DFT results

* Cu3Au-type Cu3Pt, beryllium on the platinum site, sublattice concentration 1/8: BEEF-vdW (remark: doubtful) density of electronic states g(E) within roughly 0.4 eV on either side of the Fermi level 0.327 states/eV per atom
* MoReS4 (C2/m), atomically thin sheet, 2-layer stack: GAM computed E_g 0.00 eV